{"formula": "rubidium aluminum indium chloride RbAlIn2Cl6", "sg": "R3, #146", "xc": "PBEsol", "volume [A^3/atom]": 30}
{"formula": "Nb-W-Mo compound NbW2Mo9", "sg": "Immm, #71", "case": "under biaxial strain of -1.5% in the (010) plane", "xc": "r2SCAN+SOC", "volume [A^3/atom]": 16}